{"formula": "β-silicon nitride", "sg": "P63/m", "case": "Y dopant on a Si site", "xc": "DD-RSH-CAM", "zero-phonon line for electron capture in charge state 0 [eV]": 5.53, "structural relaxation energy after a defect of charge 0 captures an electron [eV]": 2.38, "PL band maximum ħω_max for radiative capture of a CBM electron in charge state 0 [eV]": 3.15, "emission FWHM at room temperature for electron capture in charge state 0 [eV]": 0.98}
{"formula": "α-aluminum oxide", "case": "C-C pair (C_O–C_O)", "xc": "hybrid DFT (HSE06)", "remark": "C_O–C_O(+8) may not be converged; the host may rearrange around C_O–C_O(+8); a level of C_O–C_O may be missing", "metastable (+8/+7) transition level above the valence band [eV]": 1.30, "metastable (+8/+7) transition level below the conduction band [eV]": 6.81}